| Formula | Case | Method | Remark | ΔH_r(T = 298 K) [kJ mol⁻¹] |
|---|---|---|---|---|
| gas-phase protolysis Pt(CH3)2(cod) + HBr → Pt(CH3)(cod)Br + CH4 | cod: 1,5-cyclooctadiene | PW6B95-D3(BJ)//ωB97X-D3(BJ) | the same calculation in ωB97M-V missed its lab check on transition metals' reaction enthalpies | -148.9 |
| the gas-phase ligand exchange ScCp2Cl + SiH3N(CH3)2 → Sc(N(CH3)2)Cp2 + SiH3Cl | - | PW6B95-D3(BJ)//ωB97X-D3(BJ) | not checked against measurements | 87.6 |